reaction Rh(CH2CHCHCH2)Cp(g) + 1/4 CH3CH2OH(g) → Rh(s) + CpH(g) + CH2CHCHCH2(g) + 1/4 CH2CO(g) by rev-vdW-DF2 (remark: this method missed its lab check, putting depositions too far uphill) → ΔE_rxn (electronic) 0.42 eV, ΔG_rxn (200 °C, each gas at 1 bar) -0.54 eV, ΔG_rxn (300 °C, each gas at 1 bar) -0.72 eV, ΔG_rxn (400 °C, each gas at 1 bar) -0.90 eV
gaseous AgCp, name: (cyclopentadienyl)silver by ωB97X-D3(BJ) → min. Ag-C distance (centre to ligand) 2.182 angstrom, longest center-to-ligand Ag–C distance 3.183 angstrom
H3PO4 attack on a Ge(OH)3-OSi(OH)3 cluster representing oxidized SiGe with Ge–O bond rupture in aqueous medium, 3 additional explicit water molecules, 1 M etchant, associative pathway, not the lowest path found by PBE0-D3(BJ)/SMD//B3LYP-D4 (remark: this method missed its lab check) → free energy of activation ΔG_act (25 °C, max. rise from reactants or any prior minimum) 41.4 kJ/mol
the gas-phase ion-pair formation e⁻ + InMe2(OMe) → InMe(OMe)⁺ + CH3⁻ + e⁻ by CCSD(T)//ωB97X-D3(BJ) (remark: not checked against measurements) → thermodynamic threshold (T = 0 K) 9.19 eV
wurtzite GaN (P6_3mc), sodium dopant on a gallium site, spin magnetic moments of 3 and 2 μB in charge states +1 and 0, respectively by HISS (remark: the spin is unsure; such barriers missed their lab check, and real ones can be far lower) → Marcus barrier for electron capture in charge state +1 2.31 eV, non-radiative hole-capture barrier by Marcus theory, starting from charge state 0 0.00 eV
SiCl4 adsorbed on Si-terminated tetragonal MoSi2(112) precovered with 3.2 CH per nm², 1.24 nm² cell by r2SCAN+rVV10//rev-vdW-DF2 (remark: the same calculation in rev-vdW-DF2 missed its lab check on clean surfaces) → energy of adsorption (negative = exothermic) -0.50 eV, ΔE_ads relative to the clean surface (positive = weaker adsorption) -0.07 eV
wurtzite CoO(0001) with 5.7 bridging OH per nm² (a model of cobalt's native oxide), reaction O-H* + MoO2Cl2 → O-MoO2Cl* + HCl, 1.40 nm² cell, gas at 10 Pa by transition-state theory on r2SCAN+rVV10 (remark: this method missed its lab check on sticking probabilities; a lower path may exist; a structure isn't fully relaxed; includes a rearrangement of the surface; other bonds change too) → Arrhenius activation energy for reaction from the adsorbed state (250 °C) 1.39 eV, log10 of the pre-exponential factor for the reaction from the adsorbed state in s⁻¹ at 250 °C 12.1, log10(k/s⁻¹) from the adsorbed state at 250 °C -1.3
reaction Mo(PhMe)* + O* → Mo(cyclo[C(CH2)CHCHCHCHCH])* + OH* on Mo(110) by r2SCAN+rVV10//rev-vdW-DF2 (remark: the same calculation in rev-vdW-DF2 missed its lab check; the barrier may be far too high, as the path may not begin at the reactant's lowest pose) → activation barrier with respect to the separately adsorbed reactants 2.04 eV
wurtzite GaN with Sc on 16.7% of the cation sites, (0001) film at -3% biaxial strain, one quasi-random Ga40Sc8N48 cell by r2SCAN+rVV10 → Ga effective coordination number 4.0, d_mean(Ga), bond length 1.926 angstrom, Sc effective coordination number 4.0, d_mean(Sc), bond length 2.042 angstrom, N effective coordination number 3.9, d_mean(N), bond length 1.940 angstrom
gas-phase reaction AlCl → Al + Cl by r2SCAN-D4//PBE0-D3(BJ) (remark: not checked against measurements) → bond dissociation energy at 298 K (as an enthalpy) 501.5 kJ/mol
displacement of 2 H2O from aqueous [Al(H2O)6]³⁺ by one C4H2O4²⁻ ion to form [Al(C4H2O4)(H2O)4]⁺, ligand, in any protonation state: maleate by ωB97M-V/C-PCM//B3LYP-D4 with no outer waters (remark: the same calculation in ωB97M-V/SMD missed its lab check) → log K for binding at 25 °C 34.2
Al2Cu (I4/mcm), isolated [100] wire in vacuum, 1.48 nm in diameter,, 72-atom Al48Cu24 repeat unit by PBEsol on rescaled r2SCAN geometries (remark: not checked against measurements; partly reconstructed from the ideal cut) → energy per atom relative to the bulk crystal at 0 K 0.377 eV atom⁻¹, energy relative to bulk, normalised to the nominal surface area (T = 0 K) 1.55 J/m²
TiN (100), bare, reaction [CH3O]* + Ru(tmm)(CO)3 → [CH3O]Ru(tmm)(CO)2* + CO (Ru(tmm)(CO)3 = tricarbonyl(trimethylenemethane)ruthenium) at a full inhibitor layer of trimethoxy(propyl)silane (bound by Si(nPr)(OMe)3 → SiC5H13O2* + CH3O*; 1.7 per nm²), less one molecule per cell,, supercell area of 1.78 nm² by r2SCAN+rVV10 (remark: not checked against measurements; a spectator ligand has slipped on or left its metal; from a constrained structure, not a true saddle) → saddle-point energy relative to the isolated reactants 0.36 eV, activation barrier from the adsorbed state 2.05 eV
borophosphosilicate glass (BPSG) with 3 B and 2 P atoms per 14 Si atoms (Si28B6P4O75 cell), reaction P=O + HF → P(F)-OH of one molecule with one P=O bond, at one 1.46 Å bond picked for a low transition state and for a low product, with the attacked P bonded to 4 O, and the double bond's O to 1 P, in the product by r2SCAN+rVV10 (remark: the glass is a bond-switching model) → QTAIM charge of the attacked P center 3.78 e, Bader atomic charge of O in the double bond -1.45 e, partial charge (Bader) on the molecule's F -0.83 e, Bader effective charge of the H atom that undergoes transfer 0.71 e
Ti in place of Hf at the 180° domain wall on (010) in polar orthorhombic (Pca21) HfO2, with the tetragonal pattern kept and the polar layers in register, charge 0, defect at (0, 0, 0) of the non-polar parent's cell, one defect per 53 Å² of wall by HSE06 on r2SCAN+rVV10 geometries (remark: not checked against measurements) → binding energy of the defect to the domain wall, positive for attraction 0.372 eV, absolute difference in defect energy between the two domains 0.000 eV
gaseous SiMe(OEt)2, name: diethoxo(methyl)silicon by ωB97M-V without VV10//ωB97X-D3(BJ) (remark: not checked against measurements) → mean static electronic polarisability 15.5 Å³